Calculated properties

compound; symmetry; case; method; remark; result
orthorhombic Ga3As2Sb; Pmn2_1, orthorhombic; on the lattice of Al3As2Sb; HSEsol; -; calculated smallest direct gap 0.547 eV
tetragonal ScAgCr2O8; I-4m2, tetragonal; -; HSE06; -; "lattice constant a 7.048 Å; unit-cell parameter c 6.040 Å; crystal density 4.259 g cm⁻³; average nearest-neighbor distance 1.741 Å; min. Ag–1NN distance 2.333 Å; maximum first-shell Ag–neighbour separation r_max 2.529 Å"
tetragonal germanium(IV) selenide; I4_1/amd, tetragonal; -; vdW-DF3-opt1; -; volume per atom 21.4 Å³ per atom
rhombohedral TeSeO6; R-3, rhombohedral; -1.2% uniaxial strain along [0001]; PET-OMAD-S+D3(BJ) (machine-learned potential); -; "strain energy E_s 0.985 meV/atom; tension-positive uniaxial stress -2.461 GPa"
cubic ZrNiCuZn; F-43m, cubic; on the lattice of TiNiCuZn; r²SCAN-L; -; magnetic moment per atom 0.00 μB/atom
rhombohedral SrMgBr2; R-3m, rhombohedral; -; r2SCAN; -; E_form -1.50 eV per atom
ZrTe2; R-3m; -; r²SCAN+D3(BJ); -; DOS within ~0.2 eV of E_F 0.254 states/eV per atom
monoclinic Ge5Si; P2_1, monoclinic; -; rMS-RPBEl; doubtful: it includes the strain energy of another functional's geometry; E_form 0.17 eV per atom